Simulation summary

compound  symmetry  system  functional  remark  result
In4Bi  P-3m1  -  WC  doubtful: it includes the strain energy of another functional's geometry  formation energy from the elements 0.02 eV per atom
MoW6Al intermetallic  R-3m  -  HSE06 hybrid DFT  -  formation energy from the elements 0.04 eV per atom
In2GaP3 (indium gallium phosphide)  C2/m  -  PBEsol+D3(BJ)  -  DOS within ~0.4 eV of EF 0.307 states/eV per atom
Hf3Nb2Pt intermetallic  Cmmm  -  r2SCAN meta-GGA  -  DOS within ~0.2 eV of EF 1.045 states/eV per atom
PbBi2O6 (lead bismuth oxide)  P-31m  -  DFT (PBEsol)  -  θD from the mean sound velocity 273.9 K
FePtCu2 intermetallic  I-4m2  -  DFT-LDA  -  magnetocrystalline anisotropy energy density (positive for an easy axis) 2.562 MJ/m³; orbital magnetic moment μL of the most magnetic species 0.074 μB; VRH Poisson's ratio 0.355; polycrystalline longitudinal sound velocity 4.907 km s⁻¹; shear sound speed (polycrystalline) 2.328 km s⁻¹; θD from the mean sound velocity 340.4 K
BaMoCl6  R-3  -  r2SCAN meta-GGA  -  net magnetic moment μ 0.25 μB per atom
SnZrSe2Te2  P-3m1  -  rev-vdW-DF2  -  DOS within ~0.2 eV of EF 0.377 states/eV per atom
Y2Cu2S (yttrium copper sulfide)  P-6m2  -  HSE06 hybrid DFT  -  DOS within ~0.2 eV of EF 0.404 states/eV per atom
SnTaO3 (tin tantalum oxide)  C2  -  HSE06 hybrid DFT  doubtful: the gap is so narrow that the bands may be crossed or inverted  calculated electronic band gap 0.13 eV
CB4Cl6O  R3m  under +1.5% shear between [0001] and [11-20]  rVV10  -  calculated electronic band gap 3.92 eV
Ag3AsSe3  R3c  -  HSE06@PBE  -  calculated direct band gap 1.789 eV
Co6Cu intermetallic  C2/m  -  r2SCAN meta-GGA  -  net magnetic moment μ 1.56 μB per atom
RhCo6Pd  P-6m2  -  AM05  -  DOS within ~0.2 eV of EF 0.731 states/eV per atom; spin polarisation of the electronic states near the Fermi level -47.40 %; largest local magnetic moment (spin contribution) 1.722 μB
Mn4N3  I4/mmm  -  SevenNet-l3i5 (machine-learned potential)  -  bulk modulus B 145 GPa
Si2C3  R3m  under 6 GPa pressure  r2SCAN+rVV10  doubtful: the cells may differ in a second way, such as a distortion that only some of them made, so their differences needn't come from the stated change  c 40.76 Å; mass density 3.353 g/cm^3; volumetric strain -5.707 %
TaFe2B (tantalum iron boride)  Cmcm  -  MACE-MPA-0 (machine-learned potential)  -  formation energy from the elements -0.45 eV per atom
PdCu2Al3 intermetallic  P4/mmm  -  MACE-MPA-0 (machine-learned potential)  -  C44 74.82 GPa; VRH Poisson's ratio 0.385
cubic TaBiBa2O6  Fm-3m  under 5 GPa pressure  r2SCAN meta-GGA  -  average electron effective mass 0.84 m0
Ba2IrPtS6  Fm-3m  -  MS0  -  formation energy from the elements -0.68 eV per atom
Re2Ti2S7Te  Pm  -  rVV10  -  formation energy from the elements -0.89 eV per atom
FeZrF6 (iron zirconium fluoride)  P4/mmm  ordered P4/mmm structure with 33% unlike-atom pairs  PBEsol+DMFT  -  largest local d moment surviving at long times in the paramagnet 3.902 μB; largest instantaneous d-shell moment m_inst 3.915 μB
RbK5P2 (rubidium potassium phosphide)  P3m1  -  r2SCAN meta-GGA  -  average electron effective mass 0.18 m0
ZnCd3Ta2Pd18  I4mm  -  r2SCAN meta-GGA  -  DOS within ~0.4 eV of EF 0.647 states/eV per atom